Computed values

[HSE06 on r2SCAN geometries] reduced-density amorphous InGaZnO₄ (ρ = 5.53 g cm⁻³), In atom (bonded to 5 O at 2.03 to 2.27 Å), quenched, defect-free, sample ID 5 (remark: such values missed their lab check, which had only other elements; a learned potential made the glass): ¹¹⁵In quadrupolar coupling constant C_Q = -260 MHz